Simulation summary

* monoclinic Sr2Zr3O8 (110) surface (space group C2/m, No. 12), 16.9-Å-thick slab: HSE06 calculated bandgap 5.26 eV
* orthorhombic Ti3Ta (space group Imm2, No. 44): HSE06 calculated bandgap 0.00 eV; vs measured: Ti3Ta (phase not stated): band gap 0 eV (a metal, no gap)